Relaxed structures from a DFT study of C on Sb's site at the Sb core of the 30° Shockley partial in AlSb (F-43m)

They can include metastable forms and reference structures, such as a clean host or a free molecule. Learned potentials proposed many of the starting structures, and made any amorphous part.

The defect in the dipole's cell (Al288CSb287, charge -1), relaxed in r2SCAN:
576
Lattice="23.3494 -21.4254 1.0394 22.1577 21.4254 -0.9375 0 0 17.4789" pbc="T T T"
Sb 13.618 10.238 -0.4
Al 16.162 11.121 -0.263
Al 31.299 11.147 -0.336
Sb 18.734 6.672 -0.212
Sb 26.311 6.658 -0.181
Al 28.827 7.549 -0.241
Al 21.263 7.554 -0.178
Sb 21.242 10.23 -0.193
Sb 28.797 10.22 -0.246
Al 23.769 11.117 -0.19
Sb 16.193 13.805 -0.234
Sb 23.78 13.794 -0.152
Al 18.735 14.69 -0.156
Al 26.304 14.684 -0.192
Al 18.795 3.997 -0.139
Al 26.379 3.985 -0.12
Sb 18.81 17.368 -0.063
Sb 26.396 17.359 -0.134
Al 16.555 0.437 0.044
Al 23.983 0.417 0.039
Al 21.354 18.271 -0.037
Sb 14.11 -0.515 0.114
Sb 11.689 -4.247 0.323
Al 14.127 -3.209 0.287
Al 29.263 -3.126 0.252
Sb 31.915 -7.57 0.423
Sb 34.47 -3.915 0.417
Al 11.713 -6.865 0.468
Al 34.449 -6.621 0.525
Sb 9.153 -7.63 0.618
Al 6.777 -3.176 0.686
Al 37.036 -3.069 0.911
Sb 6.734 -0.485 0.899
Al 4.284 0.459 1.028
Sb 44.913 -0.472 1.169
Al 42.413 0.44 1.235
Sb 4.631 3.119 1.313
Sb 37.2 -0.407 1.367
Al 7.206 3.974 1.382
Sb 7.251 6.661 1.492
Al 37.577 4.092 1.609
Sb 37.61 6.758 1.642
Al 9.798 7.531 1.703
Sb 12.444 3.047 1.828
Sb 35.073 3.257 1.806
Al 32.586 7.618 1.801
Sb 32.568 10.276 1.825
Al 12.351 11.161 1.762
Sb 10.454 -0.733 1.865
Sb 14.915 6.667 1.868
Sb 30.094 6.67 1.936
Sb 17.439 10.237 1.935
Al 27.539 11.104 1.948
Al 14.967 3.986 1.955
Al 30.156 3.994 2.001
Sb 22.527 6.659 2.017
Al 25.049 7.545 2.005
Al 17.451 7.557 1.959
Sb 25.02 10.218 1.994
Al 19.975 11.122 1.99
Sb 19.997 13.8 2.029
Sb 27.537 13.774 1.98
Al 22.531 14.69 2.044
Sb 32.742 -0.458 2.118
Sb 20.07 3.101 2.07
Sb 27.649 3.096 2.068
Al 22.593 3.985 2.082
Sb 22.615 17.367 2.129
Al 25.156 18.264 2.089
Sb 25.29 -0.472 2.219
Al 12.812 0.41 2.227
Al 20.218 0.431 2.248
Al 27.803 0.423 2.179
Sb 17.71 -0.463 2.296
Sb 20.408 -18.304 2.395
Al 22.931 -17.402 2.358
Sb 22.995 -14.725 2.442
Al 22.979 -6.697 2.447
Sb 22.894 -4.024 2.364
Al 17.851 -3.138 2.402
Al 25.423 -3.143 2.375
Al 17.97 -13.807 2.504
Al 25.525 -13.836 2.453
Sb 25.548 -11.157 2.484
Sb 17.969 -11.138 2.53
Al 20.486 -10.253 2.482
Al 28.082 -10.274 2.531
Sb 20.458 -7.58 2.462
Sb 28.072 -7.594 2.501
Sb 15.353 -4.042 2.505
Sb 30.56 -4.019 2.481
Al 10.43 -3.333 2.524
Al 33.09 -3.083 2.532
Al 15.415 -6.714 2.553
Al 30.605 -6.697 2.582
Al 35.057 0.717 2.616
Sb 33.172 -11.193 2.691
Al 12.933 -10.279 2.667
Sb 12.914 -7.62 2.703
Sb 35.724 -7.564 2.741
Al 7.895 -6.776 2.822
Sb 7.917 -4.115 2.879
Al 38.275 -6.708 2.98
Al 8.215 0.409 2.961
Sb 38.34 -4.027 3.071
Al 40.908 -3.149 3.173
Sb 3.123 -0.477 3.232
Al 0.623 0.44 3.298
Sb 41.157 -0.476 3.4
Al 38.659 0.406 3.503
Sb 8.522 3.043 3.554
Sb 38.801 3.112 3.748
Al 11.09 3.884 3.949
Sb 11.083 6.595 3.918
Al 36.364 7.616 3.86
Al 33.867 4.176 4.003
Sb 33.827 6.814 3.994
Al 13.615 7.539 4.031
Sb 13.62 10.238 3.972
Al 31.314 11.131 4.034
Al 28.834 7.558 4.126
Sb 28.801 10.228 4.124
Al 16.161 11.128 4.109
Sb 16.188 13.814 4.14
Sb 16.248 3.095 4.183
Sb 31.424 3.099 4.174
Al 18.783 3.985 4.237
Al 26.382 3.985 4.248
Sb 18.724 6.662 4.161
Sb 26.319 6.659 4.188
Al 21.255 7.548 4.195
Sb 21.238 10.226 4.178
Al 23.766 11.116 4.183
Sb 23.786 13.794 4.22
Al 18.733 14.693 4.218
Al 26.314 14.684 4.186
Al 31.516 0.403 4.327
Sb 23.87 3.095 4.276
Sb 18.812 17.371 4.317
Sb 26.385 17.364 4.265
Al 21.363 18.268 4.337
Sb 21.521 -0.467 4.42
Sb 29.013 -0.471 4.41
Al 16.374 0.427 4.449
Al 24.026 0.424 4.397
Sb 24.183 -18.304 4.533
Al 26.723 -17.406 4.546
Al 19.151 -17.403 4.597
Sb 26.79 -14.727 4.639
Al 21.731 -13.829 4.634
Sb 24.25 -7.588 4.643
Sb 19.127 -4.027 4.59
Sb 26.708 -4.034 4.588
Al 21.638 -3.139 4.554
Al 29.24 -3.134 4.629
Sb 13.838 -0.49 4.573
Sb 19.211 -14.723 4.674
Al 29.333 -13.847 4.706
Sb 21.744 -11.15 4.667
Sb 29.366 -11.16 4.728
Al 16.715 -10.259 4.732
Al 24.27 -10.265 4.664
Sb 16.691 -7.592 4.723
Al 19.2 -6.699 4.655
Al 26.781 -6.709 4.671
Al 14.082 -3.16 4.686
Sb 14.207 -11.155 4.826
Al 31.905 -10.263 4.849
Sb 31.92 -7.566 4.791
Sb 34.488 -3.913 4.78
Al 11.627 -6.696 4.877
Al 34.456 -6.62 4.89
Sb 11.573 -4.004 4.883
Sb 9.134 -7.63 5.006
Al 6.758 -3.175 5.126
Sb 7.04 -0.493 5.239
Al 35.116 0.717 5.233
Al 37.076 -3.103 5.257
Al 4.5 0.43 5.373
Sb 44.846 -0.473 5.558
Al 42.344 0.44 5.636
Sb 37.433 -0.474 5.713
Sb 4.659 3.107 5.675
Al 7.217 3.974 5.737
Sb 7.261 6.661 5.849
Al 37.604 4.094 5.958
Sb 37.619 6.76 6.035
Sb 35.117 3.235 6.133
Al 9.804 7.533 6.064
Al 12.351 11.164 6.131
Sb 12.395 3.008 6.232
Sb 14.899 6.644 6.245
Al 32.579 7.627 6.207
Sb 32.566 10.283 6.216
Al 14.937 3.954 6.339
Al 30.145 3.999 6.341
Sb 30.088 6.675 6.307
Al 17.439 7.543 6.331
Sb 17.434 10.226 6.303
Al 27.538 11.097 6.323
Sb 20.075 3.099 6.438
Sb 27.641 3.096 6.44
Sb 22.528 6.658 6.385
Al 25.05 7.543 6.373
Sb 25.018 10.215 6.364
Al 19.971 11.114 6.361
Sb 20 13.794 6.396
Sb 27.531 13.766 6.364
Al 22.533 14.688 6.415
Sb 32.959 -0.397 6.47
Al 22.596 3.984 6.451
Sb 22.623 17.365 6.507
Al 25.164 18.269 6.489
Sb 17.736 -0.472 6.599
Sb 25.26 -0.475 6.613
Al 20.237 0.429 6.579
Al 27.761 0.423 6.582
Al 22.923 -17.402 6.728
Sb 20.396 -18.304 6.767
Sb 22.992 -14.724 6.81
Al 25.521 -13.83 6.821
Sb 20.458 -7.579 6.848
Al 22.978 -6.699 6.826
Sb 22.894 -4.026 6.765
Sb 30.585 -3.997 6.842
Al 17.851 -3.144 6.77
Al 25.421 -3.146 6.76
Al 17.975 -13.802 6.876
Sb 25.549 -11.151 6.851
Sb 17.97 -11.133 6.914
Al 20.487 -10.252 6.86
Al 28.085 -10.267 6.901
Sb 28.081 -7.585 6.869
Al 15.42 -6.717 6.91
Al 30.617 -6.681 6.948
Sb 15.352 -4.046 6.864
Al 33.121 -3.048 6.887
Al 12.647 0.382 6.857
Al 12.933 -10.282 7.016
Sb 12.917 -7.624 7.013
Sb 33.174 -11.192 7.057
Sb 35.72 -7.562 7.113
Al 7.887 -6.789 7.229
Sb 7.889 -4.131 7.313
Al 10.404 -3.33 7.277
Al 38.269 -6.703 7.36
Sb 38.322 -4.02 7.464
Al 40.889 -3.141 7.547
Sb 3.164 -0.468 7.529
Al 0.659 0.442 7.613
Al 8.046 0.448 7.586
Sb 41.068 -0.462 7.816
Sb 10.385 -0.731 7.943
Al 38.56 0.472 7.959
Sb 8.474 3.088 7.952
Sb 38.79 3.148 8.132
Al 36.353 7.653 8.241
Al 11.058 3.908 8.332
Al 33.869 4.06 8.348
Sb 11.07 6.611 8.291
Sb 13.618 10.237 8.341
Sb 33.853 6.734 8.357
Al 13.608 7.539 8.402
Al 31.299 11.145 8.412
Sb 31.392 3.131 8.534
Sb 18.731 6.669 8.53
Al 28.826 7.548 8.501
Sb 28.797 10.218 8.498
Al 16.161 11.12 8.477
Sb 16.193 13.804 8.504
Al 31.605 0.467 8.615
Sb 16.269 3.091 8.552
Al 18.791 3.994 8.604
Al 26.379 3.984 8.622
Sb 26.31 6.657 8.561
Al 21.261 7.552 8.565
Sb 21.24 10.228 8.55
Al 23.769 11.116 8.556
Sb 23.779 13.793 8.595
Al 18.735 14.689 8.582
Al 26.304 14.684 8.566
Sb 29.095 -0.459 8.745
Sb 23.863 3.09 8.65
Sb 18.812 17.367 8.673
Sb 26.395 17.359 8.669
Al 21.356 18.271 8.698
Sb 21.468 -0.469 8.803
Al 16.551 0.43 8.802
Al 23.983 0.417 8.781
Sb 24.192 -18.304 8.894
Al 26.731 -17.407 8.906
Al 21.594 -3.141 8.94
Sb 14.107 -0.525 8.919
Al 19.153 -17.399 8.973
Sb 19.214 -14.721 9.045
Sb 26.794 -14.728 8.999
Al 21.735 -13.83 9.005
Sb 21.754 -11.153 9.036
Al 24.278 -10.264 9.035
Sb 24.261 -7.588 9.014
Al 19.177 -6.693 9.031
Al 26.791 -6.703 9.04
Sb 19.067 -4.021 8.997
Sb 26.732 -4.026 8.957
Al 29.263 -3.126 8.992
Al 29.338 -13.856 9.071
Sb 29.366 -11.167 9.095
Al 16.697 -10.247 9.108
Sb 16.665 -7.579 9.106
Al 14.119 -3.22 9.092
Sb 14.169 -11.093 9.23
Al 31.904 -10.266 9.216
Sb 31.915 -7.569 9.16
Sb 34.47 -3.915 9.153
Al 11.712 -6.863 9.271
Al 34.449 -6.62 9.262
Sb 9.153 -7.632 9.395
Sb 11.688 -4.245 9.414
Al 6.771 -3.166 9.562
Al 37.037 -3.07 9.646
Sb 6.733 -0.472 9.699
Al 4.28 0.463 9.792
Sb 44.914 -0.472 9.898
Al 42.413 0.439 9.967
Sb 37.201 -0.409 10.103
Sb 4.625 3.124 10.06
Al 7.197 3.983 10.139
Sb 7.248 6.668 10.237
Al 37.581 4.083 10.352
Sb 37.618 6.747 10.394
Al 9.796 7.537 10.442
Sb 35.075 3.255 10.547
Al 32.59 7.632 10.547
Al 12.35 11.163 10.5
Sb 12.428 3.043 10.57
Sb 14.91 6.657 10.611
Sb 32.575 10.294 10.575
Al 14.954 3.973 10.7
Al 30.159 4.003 10.744
Sb 30.1 6.681 10.679
Al 17.445 7.549 10.701
Al 25.05 7.547 10.747
Sb 17.434 10.23 10.676
Sb 25.026 10.22 10.737
Al 19.969 11.116 10.732
Al 27.546 11.112 10.694
Sb 27.545 13.779 10.731
Sb 20.064 3.092 10.812
Sb 27.653 3.101 10.809
Al 22.587 3.982 10.824
Sb 22.527 6.657 10.758
Sb 19.989 13.795 10.77
Al 22.52 14.686 10.787
Sb 10.479 -0.849 10.909
Sb 32.743 -0.459 10.858
Al 27.807 0.427 10.92
Sb 22.587 17.363 10.877
Al 25.118 18.265 10.853
Sb 17.707 -0.479 11.045
Sb 25.295 -0.47 10.959
Al 12.788 0.414 11.037
Al 20.213 0.421 10.991
Sb 20.41 -18.305 11.132
Al 22.933 -17.402 11.094
Sb 22.909 -4.026 11.118
Al 25.434 -3.141 11.121
Sb 22.998 -14.726 11.179
Al 17.973 -13.806 11.245
Al 25.527 -13.837 11.19
Sb 25.55 -11.158 11.221
Al 20.49 -10.255 11.223
Sb 20.461 -7.583 11.208
Sb 28.074 -7.596 11.24
Al 22.981 -6.7 11.19
Sb 30.563 -4.019 11.219
Al 17.761 -3.152 11.193
Sb 17.973 -11.137 11.274
Al 28.084 -10.276 11.27
Al 15.386 -6.687 11.293
Al 30.606 -6.697 11.321
Al 33.093 -3.084 11.27
Sb 33.171 -11.189 11.429
Sb 15.23 -4.025 11.372
Al 35.059 0.714 11.355
Al 12.915 -10.199 11.457
Sb 35.723 -7.563 11.479
Sb 12.872 -7.522 11.55
Al 7.899 -6.752 11.607
Al 38.274 -6.707 11.718
Sb 8.039 -4.098 11.707
Sb 38.337 -4.027 11.807
Al 8.216 0.397 11.776
Al 10.68 -3.506 11.888
Al 40.903 -3.15 11.906
Sb 3.087 -0.476 11.975
Al 0.598 0.445 12.036
Sb 41.159 -0.479 12.134
Al 38.661 0.399 12.239
Sb 8.52 3.044 12.304
Sb 38.806 3.102 12.487
Al 36.364 7.623 12.598
Al 11.084 3.9 12.689
Al 33.87 4.177 12.742
Sb 11.079 6.606 12.657
Sb 33.83 6.816 12.734
Sb 13.618 10.239 12.711
Al 13.613 7.541 12.769
Al 16.158 11.128 12.848
Al 31.367 11.232 12.773
Sb 16.216 3.033 12.922
Sb 31.427 3.102 12.914
Sb 18.711 6.636 12.9
Sb 26.339 6.681 12.927
Al 21.243 7.533 12.934
Al 28.855 7.599 12.866
Sb 21.231 10.213 12.917
Sb 28.85 10.282 12.863
Al 23.759 11.108 12.923
Sb 16.182 13.813 12.879
Al 26.299 14.679 12.927
Sb 23.878 3.103 13.014
Al 18.754 3.95 12.975
Al 26.391 4.002 12.987
Sb 23.775 13.786 12.96
Al 18.725 14.691 12.957
Sb 26.362 17.356 13.01
Al 24.033 0.43 13.136
Al 31.518 0.405 13.067
Sb 18.79 17.369 13.056
Al 21.332 18.27 13.076
Sb 21.529 -0.466 13.158
Sb 29.017 -0.469 13.15
Al 16.323 0.343 13.191
Sb 24.176 -18.301 13.275
Al 19.152 -17.405 13.334
Al 26.716 -17.401 13.291
Sb 19.119 -4.033 13.327
Sb 26.721 -4.034 13.329
Al 21.631 -3.138 13.293
Sb 13.792 -0.631 13.313
Sb 19.216 -14.725 13.411
Sb 26.788 -14.723 13.38
Al 21.735 -13.831 13.372
Sb 21.75 -11.154 13.405
Al 24.275 -10.267 13.403
Sb 24.255 -7.591 13.383
Al 19.188 -6.704 13.394
Al 26.785 -6.709 13.411
Al 29.249 -3.133 13.369
Al 29.331 -13.846 13.452
Sb 29.365 -11.159 13.47
Al 16.717 -10.245 13.47
Sb 16.677 -7.581 13.46
Sb 31.92 -7.566 13.53
Sb 34.489 -3.913 13.52
Al 13.513 -3.374 13.477
Sb 14.211 -11.147 13.565
Al 31.904 -10.263 13.589
Al 34.456 -6.62 13.629
Al 11.64 -6.127 13.62
C 11.613 -4.073 13.609
Sb 9.262 -7.505 13.745
Al 6.738 -3.201 13.872
Al 37.076 -3.104 13.997
Sb 6.957 -0.506 13.98
Al 35.119 0.713 13.971
Al 4.449 0.44 14.113
Sb 44.829 -0.471 14.299
Al 42.332 0.441 14.377
Sb 4.653 3.112 14.418
Sb 37.437 -0.476 14.452
Al 7.22 3.965 14.487
Sb 7.259 6.655 14.595
Al 37.607 4.086 14.692
Sb 37.626 6.749 14.762
Al 9.801 7.534 14.806
Sb 35.119 3.231 14.87
Al 32.583 7.641 14.94
Sb 32.571 10.3 14.947
Al 12.349 11.165 14.87
Sb 12.406 3.036 14.956
Sb 14.903 6.649 14.98
Sb 30.093 6.685 15.043
Sb 17.433 10.226 15.04
Al 14.943 3.962 15.07
Al 30.148 4.008 15.078
Sb 22.531 6.658 15.122
Al 17.44 7.544 15.068
Al 25.053 7.548 15.109
Sb 25.027 10.221 15.1
Al 19.969 11.113 15.099
Al 27.548 11.112 15.054
Sb 19.992 13.791 15.135
Sb 27.546 13.779 15.094
Sb 32.961 -0.398 15.209
Sb 20.071 3.094 15.173
Sb 27.644 3.102 15.177
Al 22.593 3.984 15.187
Al 22.523 14.685 15.152
Sb 22.591 17.362 15.239
Al 25.12 18.269 15.207
Sb 17.736 -0.479 15.329
Al 20.236 0.423 15.312
Al 27.765 0.427 15.321
Al 10.691 -3.512 15.369
Sb 25.264 -0.473 15.351
Sb 20.391 -18.304 15.507
Al 22.917 -17.4 15.47
Sb 15.238 -4.048 15.499
Sb 22.905 -4.027 15.492
Al 17.764 -3.151 15.454
Al 25.429 -3.143 15.494
Al 12.648 0.407 15.513
Sb 22.991 -14.722 15.552
Al 17.979 -13.804 15.611
Al 25.52 -13.828 15.563
Sb 25.55 -11.15 15.592
Sb 17.975 -11.135 15.646
Al 20.492 -10.255 15.597
Al 28.085 -10.266 15.643
Sb 20.46 -7.583 15.582
Sb 28.083 -7.584 15.61
Sb 12.867 -7.531 15.644
Al 22.979 -6.701 15.562
Sb 30.588 -3.997 15.584
Al 33.123 -3.049 15.628
Al 12.912 -10.207 15.705
Al 15.393 -6.707 15.651
Al 30.619 -6.681 15.689
Sb 33.172 -11.192 15.798
Sb 35.718 -7.561 15.854
Al 7.9 -6.753 15.92
Sb 8.069 -4.104 15.953
Al 38.267 -6.703 16.101
Sb 38.317 -4.02 16.207
Al 40.882 -3.14 16.292
Sb 3.129 -0.469 16.266
Al 8.076 0.41 16.259
Sb 10.414 -0.846 16.364
Al 0.636 0.447 16.356
Sb 41.066 -0.461 16.561
Al 38.559 0.473 16.702
Sb 8.496 3.055 16.687
Sb 38.788 3.149 16.872
Sb 11.072 6.61 17.03
Al 36.352 7.652 16.951
Al 11.07 3.907 17.066
Al 33.869 4.06 17.083
Sb 33.853 6.733 17.087
Al 13.61 7.541 17.138
Sb 16.274 3.098 17.285
Sb 31.392 3.131 17.27
Al 31.605 0.467 17.353
Sb 23.863 3.091 17.386
Sb 21.467 -0.468 17.537
Sb 29.095 -0.458 17.484
Sb 24.185 -18.301 17.635
Al 26.726 -17.405 17.646
Al 21.589 -3.141 17.647
Al 19.151 -17.398 17.714
Sb 26.792 -14.726 17.741
Al 21.734 -13.829 17.746
Sb 19.06 -4.022 17.663
Sb 26.732 -4.025 17.695
Sb 19.213 -14.72 17.785
Al 29.337 -13.856 17.812
Sb 21.753 -11.152 17.777
Sb 29.366 -11.166 17.837
Al 16.698 -10.253 17.836
Al 24.278 -10.264 17.775
Sb 16.665 -7.585 17.828
Sb 24.261 -7.587 17.752
Al 19.175 -6.693 17.76
Al 26.79 -6.702 17.779
Sb 14.167 -11.094 17.901
Al 31.904 -10.267 17.958
